Calculations on GaAs doped to 10^16.87 cm⁻³ with magnesium, grown at 1000 °C in 10^−2 bar of hydrogen with the anion chemical potential a fraction 0 of the way from the anion-poor to the anion-rich limit, and subsequently annealed at 500 °C with VASP (PBEsol) (remark: in holes, at the solubility limit) yield a log10 doping limit (cm⁻³) of 19.75.
With our DFT code (PBEsol), we obtain for HfO2: polar orthorhombic HfO2 with 1 C and 1 Zr added, and 1 Hf and 2 O removed, in charge state +2, structure af901e an energy relative to the initial configuration of -0.33 eV.
With DFT-HSE06, we obtain for LiAcTe2 (space group R-3m) a computed Eg (direct) of 2.74 eV.
Calculations on the cubic barium iridium germanide Ba3Ir4Ge4 (211) surface (space group I-43m) with r²SCAN+rVV10 yield a surface energy γ of 1.1 J m⁻².